Compound & Space group & Case & Theory & Remark & Result & experimental value \\
\hline
Ta3HfC4 & Pm-3m, cubic & neutral V_Ta, supercell of 32 atoms & GGA-PBEsol & doubtful & near-Fermi-level density of states (DOS, window half-width ≈ 0.4 eV) 0.254 states/eV per atom & - \\
Pb2Ge2SSe2Te & - & sheet & GGA-PBE & doubtful: the cell and its end members may not have kept one structure & enthalpy of mixing from the two-dimensional end members Pb4SSe2Te and Ge4SSe2Te of the same structure type 53.44 meV atom⁻¹ & - \\
wurtzite aluminium antimonide (11-20) surface & P63mc, hexagonal & d_slab = 8.7 Å & HSE06@PBE & - & EA 3.51 eV & AlSb (cubic, F-43m): electron affinity = 3.6 eV \\
wurtzite magnesium telluride (11-20) surface & P63mc, hexagonal & d_slab = 11.5 Å & r²SCAN+D4 & - & calculated lowest direct band-gap energy E_dir 3.305 eV & bulk MgTe (β, wurtzite, P63mc): band gap = 3.49 eV (direct) \\